{"compound": "pristine Ru(0001)", "system": "S atom (in C2H5S; bonded to C, and to 3 Ru of the surface) of the adsorbed product of the step EtSH → SEt* + H* (EtSH dissociates at a bond to H), coverage 0.99 per nm²", "method": "RPBE ΔSCF on r2SCAN+rVV10 geometries", "remark": "its lab check passed, but had no case like this; the product may have lower forms", "S 2p3/2 core-level binding energy relative to EF (calibrated against one experimental peak) [eV]": 162.84}